Simulation summary

Compound  Case  Method  Remark  Result
a-SiO2 surface with OH coverage of 4.1 nm⁻²  etch step (*O)2Si(OH)2 + HCOOH(g) → (*O)Si(OCHO)(OH)2 + *OH (HCOOH breaking the Si-O back bond; once the site has reacted with 1 H2O), at the Si that starts bonded to O at 1.61, O at 1.63, O at 1.63 and O at 1.63 Å, whose 1.63 Å bond breaks, 1.45 nm² cell  r²SCAN+rVV10  this method missed its lab check on barriers; one patch of a glass that a learned potential made; one site of one small amorphous model; the surface is metastable, as it has a lower form  ΔE‡ relative to the adsorbed reactants 1.40 eV; E(TS) − E(separated reactants) 0.52 eV; reverse activation energy 0.55 eV
otherwise H-covered Si(001)-2×1 with rebonded SB steps  reaction CH3* + H* → CH4(g) (recombinative desorption) at two neighbouring rebonded atoms at a step's foot (Si-CH3 and Si-H), 4.73 nm² cell  rev-vdW-DF2//r²SCAN+rVV10  r2SCAN+rVV10 missed its lab check on barriers; a state with two lone dangling bonds may have a lower, spin-polarized form  ΔE‡ 2.86 eV; reverse activation barrier measured from the adsorbed final state 0.92 eV
(100) surface of Si0.5Ge0.5 in the 2×1 reconstruction with one H at each end of every dimer  etch step (*Ge)(*GeH)(*Si)Si(OH) + H2O(g) → (*Ge)(*Si)Si(OH)2 + *GeH2 (H2O breaking the Si-Ge dimer bond), at the Si that starts bonded to O at 1.66, Si at 2.36, Ge at 2.40 and Ge at 2.46 Å, whose 2.46 Å bond breaks, 1.22 nm² cell  HSE06-D3(BJ)//r²SCAN+rVV10  r2SCAN+rVV10 missed its lab check on barriers; one random arrangement of the alloy  ΔE‡ relative to the adsorbed reactants 1.23 eV; E(TS) − E(separated reactants) 0.79 eV; reverse activation energy 1.73 eV